First-principles data

| Formula | System | Theory | Remark | Result |
|---|---|---|---|---|
| surface-hydroxylated α-Al2O3(0001) with bridge-bonded OH at an areal density of 15.3 nm⁻² | band of the bend of OH bonded to two Al (mixed with the Mo-O stretch of O bonded to Al and Mo; the 2nd highest in wavenumber of 4 such; one mode per cell) at the reacting site after the step O-H* + MoCl5 → O-MoCl4* + HCl, cell area 1.4 nm² | r2SCAN+rVV10 | not checked against measurements; the product may have lower forms | integrated IR absorption intensity per cell, polarised along the surface normal 41 km/mol |
| (0001)-oriented β-Si3N4 with 6.0 NH2 and 6.0 NH surface species per nm² | band of the umbrella of CH3 bonded to N (2 modes per cell) at the reacting site after the step N-H* + Mo(NtBu)2(NMe2)2 → N-Mo(NtBu)2(NMe2)* + HNMe2, cell area 1.5 nm² | PBEsol | not checked against measurements; the product may have lower forms | integrated IR absorption intensity per cell, polarised along the surface normal 0.1 km/mol |
| otherwise hydrogen-terminated Si(110) surface | band of the Si-H stretch of SiH bonded to three Si (2 modes per cell) at the reacting site after the step SiHCl3(g) → SiHCl2* + Cl* (at two bonded surface atoms (bare Ge and bare Ge)), cell area 1.3 nm² | PBEsol | not checked against measurements; the product may have lower forms; rough, from few k-points | infrared intensity per cell, sum of the two in-plane polarizations 53 km/mol |
| bare Ru(0001) | band of the umbrella of CH3 bonded to Al (one mode per cell) at the reacting site after the step AlMe3 → AlMe2* + Me*, 1.0 nm² cell | rev-vdW-DF2 | not checked against measurements; the product may have lower forms | integrated IR absorption intensity per cell, polarised along the surface normal 4.1 km/mol |
| α-cristobalite SiO2(101) with 4.9 single silanols per nm² | band of the symmetric Mo-Cl stretch of Cl bonded to Mo (mixed with the skeletal bend at Mo bonded to two Cl, N and two O; one mode per cell) at the reacting site after the step O-MoOCl3* + NH3 → O-MoOCl2(NH2)* + HCl (earlier: MoOCl4 binds at O-H and loses Cl as HCl), 1.6 nm² cell | PBEsol | not checked against measurements; the product may have lower forms; less sure, as it couples to atoms that were held; rough, from few k-points | infrared intensity per cell, sum of the two in-plane polarizations 110 km/mol |
| hydroxylated monoclinic HfO2(-111), with 2.3 terminal OH and 2.3 bridging OH per nm² | band of the twist of CH2 bonded to C and Si (mixed with the rock of CH3 bonded to C; the lower in wavenumber of 2 such; one mode per cell) at the reacting site after the step O-H* + Si(nPr)Cl3 → O-Si(nPr)Cl2* + HCl, 1.3 nm² cell | PBEsol | not checked against measurements; the product may have lower forms | integrated IR absorption intensity per cell, polarised along the surface normal 0.0 km/mol |
| 2×1-reconstructed (001) face of Si0.25Ge0.75 otherwise covered with hydrogen | band of the antisymmetric B-H stretch of BH2 bonded to two Si (one mode per cell) at the reacting site after the step B2H6(g) → BH3* + BH3(g) (at the two atoms of one dimer (bare Si and bare Si)), cell area 2.5 nm² | r2SCAN+rVV10 | not checked against measurements; the product may have lower forms | integrated IR absorption intensity per cell, polarised along the surface normal 0.0 km/mol |
| Si0.5Ge0.5(100)-(2×1):H (one H bonded to each dimer atom) | band of the N-C stretch of CH2 bonded to C and N (mixed with the C-C stretch of CH3 bonded to C; the lower in wavenumber of 2 such; one mode per cell) at the reacting site after the step Si-H* + Hf(NEtMe)4 → Si-Hf(NEtMe)3* + HNEtMe, cell area 1.2 nm² | PBEsol | not checked against measurements; one random arrangement of the alloy; the product may have lower forms; rough, from few k-points | infrared intensity per cell, sum of the two in-plane polarizations 54 km/mol |
| amorphous InGaZnO4 with 6.9 OH/nm² | band of the Si-N stretch of N bonded to two C and Si (mixed with the symmetric N-C stretch of CH3 bonded to N; one mode per cell) at the reacting site before the step O-H* + O-SiMe2(NMe2)* → (O)2SiMe2* + HNMe2 (earlier: SiMe2(NMe2)2 binds at O-H and loses NMe2 as HNMe2), cell area 1.2 nm² | PBEsol | not checked against measurements; one small patch, and a learned potential made the glass | integrated IR absorption intensity per cell, polarised along the surface normal 10 km/mol |
| bare monoclinic ZrO2(-111) | band of the rock of CH3 bonded to Si (mixed with the antisymmetric Si-C stretch of CH3 bonded to Si; the lower in wavenumber of 2 such; 2 modes per cell) at the reacting site after the step SiMe3(NMe2) → SiMe3* + NMe2*, 1.3 nm² cell | rev-vdW-DF2 | not checked against measurements; the product may have lower forms | integrated IR absorption intensity per cell, polarised along the surface normal 0.7 km/mol |
| otherwise hydrogen-terminated Ge(110) surface | band of the Ge-H stretch of GeH bonded to three Ge (one mode per cell) beside the reacting site before the step SiH3CH3(g) → SiH2CH3* + H* (at two bonded surface atoms (bare Ge and bare Ge)), cell area 1.4 nm² | rev-vdW-DF2 | not checked against measurements | integrated IR absorption intensity per cell, polarised along the surface normal 15 km/mol |
| bare (111)-oriented Ir | band of the symmetric Ru-C stretch of CH bonded to two C and Ru (one mode per cell) at the reacting site after the step Ru(EtCp)2 → C14H17Ru* + H* (Ru(EtCp)2 dissociates at a C-H bond of an ethyl's CH3), cell area 1.0 nm² | rev-vdW-DF2 | not checked against measurements; the product may have lower forms | integrated IR absorption intensity per cell, polarised along the surface normal 9.8 km/mol |
| fluorinated rutile SnO2(110), with 4.7 terminal F and 4.7 bridging F per nm² | band of the symmetric Sn-F stretch of F bonded to two Sn (6 modes per cell), cell area 1.3 nm² | PBEsol | not checked against measurements | integrated IR absorption intensity per cell, polarised along the surface normal 51 km/mol |